{"formula": "thermal ALD of Ni2Al3 on Al-terminated Ni2Al3(10-11) from Ni(dmap)2, then Al(CH3CH(CH2)CH3)3", "case": "doses: 10 Pa for 2 s then 100 Pa for 10 s, with 5 s purges, dmap: 1-dimethylamino-2-propoxide", "xc": "a mean-field microkinetic model on rev-vdW-DF2 (worse than guessing on published processes)", "remark": "this model missed its lab check; growth from the precursor alone may be false; the precursor already loosens a ligand as it lands; the model has no sink for the precursor's carbon, so any that stays limits growth; saturation is unsure, as dense layers rebuild the surface; no growth of Ni2Al3, with solid C favoured; that may be false, as this functional puts deposition too far uphill; the co-reactant alone keeps depositing its own metal; not yet steady", "net Al growth per cycle (200 °C) [atoms/nm²]": 0.092, "net Ni growth per cycle (200 °C) [atoms/nm²]": 0.040}
{"formula": "thermal ALD of NiAl on Al-terminated NiAl(100) from Ni(EtCp)2, then AlCl3, then H2", "case": "doses: 10 Pa for 2 s then 100 Pa for 10 s then 100 Pa for 10 s, with 5 s purges", "xc": "a mean-field microkinetic model on RPBE//rev-vdW-DF2 (worse than guessing on published processes)", "remark": "this model missed its lab check; the model has no sink for the precursor's carbon, so any that stays limits growth; no growth of NiAl; that may be false, as this functional puts deposition too far uphill; not yet steady", "net Al growth per cycle (300 °C) [atoms/nm²]": 0.011, "net Ni growth per cycle (300 °C) [atoms/nm²]": 0.011}
{"formula": "thermal ALD of ZrAl3 on Al-terminated D023-ZrAl3(110) from ZrF4, then AlI3, then H2", "case": "doses: 10 Pa for 2 s then 100 Pa for 10 s then 100 Pa for 10 s, with 5 s purges", "xc": "a mean-field microkinetic model on rev-vdW-DF2 (worse than guessing on published processes)", "remark": "this model missed its lab check; saturation is unsure, as dense layers rebuild the surface; etching; that may be false, as this functional puts deposition too far uphill", "net Al growth per cycle (300 °C) [atoms/nm²]": -0.99, "net Zr growth per cycle (300 °C) [atoms/nm²]": -0.33}
{"formula": "thermal ALD of CuAl2 on Al/Cu-terminated θ-CuAl2(101) from Cu(acac)2, then Al(CH3CH(CH2)CH3)3", "case": "doses: 10 Pa for 2 s then 100 Pa for 10 s, with 5 s purges, acac: acetylacetonate", "xc": "a mean-field microkinetic model on optB88-vdW//rev-vdW-DF2 (worse than guessing on published processes)", "remark": "this model missed its lab check; growth from the precursor alone may be false; the precursor already loosens a ligand as it lands; the model has no sink for the precursor's carbon, so any that stays limits growth; saturation is unsure, as dense layers rebuild the surface; no growth of CuAl2, with solid C favoured; that may be false, as this functional puts deposition too far uphill; the co-reactant alone keeps depositing its own metal", "net Al growth per cycle (200 °C) [atoms/nm²]": 0.00, "net Cu growth per cycle (200 °C) [atoms/nm²]": 0.00, "net Al growth per cycle (300 °C) [atoms/nm²]": 0.00, "net Cu growth per cycle (300 °C) [atoms/nm²]": 0.00, "net Al growth per cycle (400 °C) [atoms/nm²]": 0.00, "net Cu growth per cycle (400 °C) [atoms/nm²]": 0.00}
{"formula": "thermal ALD of CuAl on Al/Cu-terminated η2-CuAl(001) (axes b < c < a) from [Cu(Me-amd)]2, then Al(N(CH3)2)3, then H2", "case": "doses: 10 Pa for 2 s then 100 Pa for 10 s then 100 Pa for 10 s, with 5 s purges, Me-amd: N,N'-dimethylacetamidinate", "xc": "a mean-field microkinetic model on optB88-vdW//rev-vdW-DF2 (worse than guessing on published processes)", "remark": "this model missed its lab check; growth from the precursor alone may be false; the precursor already loosens a ligand as it lands; the model has no sink for the precursor's carbon, so any that stays limits growth; unlimited, CVD-like growth from an endless supply of gas, off the film's composition, with solid C favoured; the amount may depend on the film's assumed reach; the co-reactant alone keeps depositing its own metal", "net Al growth per cycle (400 °C) [atoms/nm²]": 3.6e+06, "net Cu growth per cycle (400 °C) [atoms/nm²]": 720}